{"formula": "Sr3LaSi8", "sg": "P-4m2", "xc": "r²SCAN", "imaginary part of the interband dielectric function at 3 eV": 11, "imaginary part of the interband dielectric function at 5 eV": 8.2}
{"formula": "C7H7Cl2NO2S", "sg": "P-1", "xc": "r2SCAN+rVV10 shifted to the HSE06 gap", "principal refractive index at 589 nm (33° from b)": 1.58, "n (λ = 589 nm, E at 39° to a)": 1.83, "RI at 589 nm (54° from the c axis)": 1.97}
{"formula": "Cs2K2ZnSb2", "sg": "R-3m", "xc": "r2SCAN+rVV10 shifted to the HSE06 gap", "n_⊥c (λ = 589 nm)": 2.57, "refractive index at 589 nm for light polarized along c": 3.77}
{"formula": "CaSc2In3", "sg": "P4/mmm", "xc": "r²SCAN", "reflectance at 450 nm [%]": 53, "reflectance at 550 nm [%]": 58, "reflectance at 633 nm [%]": 56, "reflectance at 650 nm [%]": 55}
{"formula": "CaY2AlN", "sg": "P4/mmm", "xc": "r²SCAN", "imaginary part of the interband dielectric function at 0.5 eV": 26, "imaginary part of the interband dielectric function at 0.75 eV": 16, "imaginary part of the interband dielectric function at 1 eV": 14, "imaginary part of the interband dielectric function at 1.25 eV": 11, "imaginary part of the interband dielectric function at 1.5 eV": 12, "imaginary part of the interband dielectric function at 2 eV": 16}
{"formula": "Na2Zn2Si2O7", "sg": "Ama2", "xc": "r²SCAN", "∂E_g/∂p [meV/GPa]": 36.2, "computed change in band gap per unit volumetric strain [eV]": -2.48, "computed hydrostatic deformation potential of the lowest direct gap (dE/d ln V) [eV]": -2.61, "bulk modulus [GPa]": 68.7}
{"formula": "NaPuMoO4(SeO4)", "sg": "I-4", "xc": "r²SCAN", "heat of formation [eV atom⁻¹]": -2.07}
{"formula": "Y3Mg2Ni2", "sg": "Cmmm", "xc": "r²SCAN", "elastic constant C11 [GPa]": 85.1, "elastic constant C12 [GPa]": 45.0, "elastic constant C13 [GPa]": 49.3, "elastic constant C22 [GPa]": 75.8, "elastic constant C23 [GPa]": 38.6, "elastic constant C33 [GPa]": 86.6}
{"formula": "La4Rh2Ag5", "sg": "P2/m", "xc": "r²SCAN", "bare intraband plasma frequency ħω_p [eV]": 2.56, "smallest principal value of unscreened ħω_p [eV]": 2.20, "lowest plasmon energy [eV]": 10.78, "plasmonic FOM (−Re ε/Im ε) at 633 nm": 0.25, "fraction of incident sunlight absorbed by an opaque specimen [%]": 42, "luminous transmittance T_lum for a 10 nm thin film [%]": 31}
{"formula": "Nb2Sb2S7", "sg": "Imm2", "xc": "r2SCAN+rVV10", "∂E_g/∂p [meV/GPa]": -49.9, "computed change in band gap per unit volumetric strain [eV]": 0.69, "computed hydrostatic deformation potential of the lowest direct gap (dE/d ln V) [eV]": 0.10, "bulk modulus [GPa]": 13.9}
{"formula": "NaAg2SbCl6", "sg": "R3", "xc": "r2SCAN+rVV10", "n(Ag 4d) per atom summed over filled states": 9.9, "occupied Ag 4d band center relative to the valence band maximum [eV]": -1.66, "n(Sb 5s) per atom summed over filled states": 2.0, "occupied Sb 5s band center relative to the valence band maximum [eV]": -7.33, "n(Sb 5p) per atom summed over filled states": 1.9, "n(Cl 3p) per atom summed over filled states": 5.5}
{"formula": "BaPt2P3", "sg": "P21/c", "xc": "r²SCAN", "elastic constant C46 [GPa]": 31.0}
{"formula": "BaSe", "sg": "R3m", "xc": "r2SCAN+rVV10", "Ba–Se nearest-neighbor distance [angstrom]": 3.28}
{"formula": "FrAlTe2", "sg": "C2/c", "xc": "r2SCAN+rVV10", "electron effective mass at 5° from c* [mₑ]": 0.37, "m_e* at 5° from a [mₑ]": 0.55, "electron effective mass along [010] [mₑ]": 1.7}
{"formula": "C16H15N3O5", "sg": "P-1", "xc": "HSE06", "computed minimum direct band gap [eV]": 2.68, "computed energy gap including spin-orbit interaction [eV]": 2.61}
{"formula": "La3CoC4", "sg": "C2/m", "xc": "r²SCAN", "V/N [Å³/atom]": 17.0}
{"formula": "Ni3Pt2", "sg": "I4/mmm", "xc": "r²SCAN", "average interband contribution to Im(ε) in the 800–2500 nm range": 46}
{"formula": "BaSrZnAl", "sg": "R3m", "xc": "r2SCAN+rVV10", "DOS at E_F [per eV per atom]": 0.62}
{"formula": "Pd7Cu4Au", "sg": "P-3m1", "xc": "r²SCAN", "imaginary part of the interband dielectric function at 0.5 eV": 90, "imaginary part of the interband dielectric function at 0.75 eV": 60, "imaginary part of the interband dielectric function at 1 eV": 42, "imaginary part of the interband dielectric function at 1.25 eV": 33, "imaginary part of the interband dielectric function at 1.5 eV": 26, "imaginary part of the interband dielectric function at 2 eV": 17}
{"formula": "Bi4SnS7", "sg": "Cm", "xc": "r2SCAN+rVV10", "hole mass 2° off the c-axis [mₑ]": 0.46, "hole effective mass along b [mₑ]": 0.82, "valence-band hole effective mass at an angle of 2° to the reciprocal axis a* [mₑ]": 1.2}
{"formula": "L12 CrPd3", "sg": "Pm-3m", "xc": "r²SCAN", "imaginary part of the interband dielectric function at 3 eV": 10, "imaginary part of the interband dielectric function at 5 eV": 7.6}
{"formula": "WMoSn", "sg": "I4/mmm", "xc": "r²SCAN", "N(E_F) including spin-orbit coupling [per eV per atom]": 0.26}
{"formula": "C9H8BrN3O", "sg": "P-1", "xc": "r2SCAN+rVV10", "E_hull [meV/atom]": 375, "cohesive energy (E_coh) [eV atom⁻¹]": 4.85, "ρ_calc [g/cm³]": 1.86}
{"formula": "Y6RhAs2", "sg": "P-62m", "xc": "r2SCAN+rVV10", "n(As 4p) per atom summed over filled states": 3.9, "occupied As 4p band centre relative to E_F [eV]": -3.39}